SOGGA run on InB4N2P3 [R3m] finished: density of states within about 0.2 eV of the Fermi level = 0.126 states/eV per atom
GGA-PBEsol run on tetragonal SnRh2U2 [P4/mbm, #127], +3% biaxial strain in the (001) plane (remark: doubtful: the average over energy may be far from the value at the Fermi level itself, and can even change the other way) finished: density of states within about 0.2 eV of the Fermi level = 2.175 states/eV per atom
r²SCAN run on rhombohedral AgLi3F6 [R3, #146] (remark: doubtful: a missing or small moment may come from starting with too little spin, or none) finished: density of states within about 0.2 eV of the Fermi level = 1.027 states/eV per atom
LDA (VWN) run on MgY2 [I4/mmm], on the lattice of MgLa2 finished: density of states within about 0.2 eV of the Fermi level = 1.786 states/eV per atom, mean Fermi velocity = 1.804 10⁵ m/s